First-principles data

Calculations on orthorhombic HgPbTe2 in Pnma with r2SCAN+rVV10 yield a total magnetic moment per atom of 0.00 μ_B/atom.
Calculations on WOsSi in Pnma with r²SCAN yield a mean atomic volume of 14.1 Å³ per atom.